Calculated properties

With PBEsol+U, we obtain for Cu2SeSO8 [Amm2] a calculated energy band gap of 0.30 eV.
Calculations on SrZrO3 [Pm-3m] (on the lattice of SrTiO3) with HSE06 yield a calculated energy band gap of 5.27 eV.
With PBEsol, we obtain for CaLa2TiO6 [P21/c] (+1.5% [010] uniaxial strain, lateral dimensions fixed) a calculated energy band gap of 3.21 eV.
With GW (G0W0@PBE), we obtain for LaYO3 (lanthanum yttriate) [P3m1] (uniaxial strain ε = -0.75% along [0001]) a calculated energy band gap of 5.66 eV.
With mBJ, we obtain for Ga2SbB3N6 [R3] (under 3 GPa pressure) a calculated energy band gap of 3.13 eV.
With HSE06@PBE, we obtain for LaYAl2O6 [R32] (uniaxial strain ε = +0.5% along [0001]) a calculated energy band gap of 6.68 eV.
Calculations on a freestanding sheet of HfZrS4 (+3% in-plane uniaxial strain perpendicular to the shortest lattice vector, other dimensions fixed) with WC+SOC yield a calculated energy band gap of 1.17 eV.
Calculations on CoPt2Si6 [I4/mmm] (+6.75% shear strain between [100] and [001]) with AM05 yield a calculated energy band gap of 0.00 eV.
With PBEsol, we obtain for Li2Ca4ZnCd [R-3m] (biaxially strained by -3% in the (0001) plane) a calculated energy band gap of 0.00 eV.
Calculations on Al3SbAs2 [P3m1] (biaxially strained by -4.5% in the (0001) plane) with B3PW91 yield a calculated energy band gap of 1.23 eV.
With LAK, we obtain for thallium indium sulfide-III [P63/mmc] (biaxially strained by +1% in the (11-20) plane) a calculated energy band gap of 0.86 eV. Experiment gives unstrained TlInS2 (C2/c) a band gap of 2.2 eV (indirect).
Calculations on CsRbPdBr5Cl [Imm2] with HSE06@PBE yield a calculated energy band gap of 1.53 eV.
With vdW-DF2, we obtain for PbHgSe2 [P-6m2] a calculated energy band gap of 0.00 eV.
With LDA, we obtain for GaB2N2P [P3m1] a calculated energy band gap of 0.73 eV.
Calculations on GaAlN2 [P3m1] with HSE06 yield a calculated energy band gap of 4.22 eV.
With HSE06@PBE, we obtain for Li2S (lithium sulphide) [Fm-3m] (at the lattice parameters of Li2Se) a calculated energy band gap of 4.36 eV.